DFT results

Task: estimate the ωB97M-V/SMD//B3LYP-D4 result for the aqueous cleavage of the Si-Si bond of SiF3-Si(GeH3)3 (a cluster model of SiGe) by OH⁻ (3 further explicit waters, etchant at 1 mol/L, an alternative to the lowest path found, associative path) (remark: this method missed its lab check).
Answer: maximum Gibbs energy rise from the reactants or any minimum to a later transition state at 25 °C 53.7 kJ mol⁻¹

Task: estimate the r2SCAN+rVV10//rev-vdW-DF2 result for the reaction Si2Cl6* → 2 SiCl3* on Si-terminated PtSi(011) (axes b < a < c) precovered with 3.8 CH3 per nm² (slab cell with a surface area of 1.58 nm²) (remark: the same calculation in rev-vdW-DF2 missed its lab check on clean surfaces' barriers; the path may rise further; only an estimate, as no saddle converged; further bonds break past the saddle).
Answer: energy barrier for the surface reaction from the adsorbed initial state 0.49 eV and transition-state energy referenced to the vapor-phase reactant -0.15 eV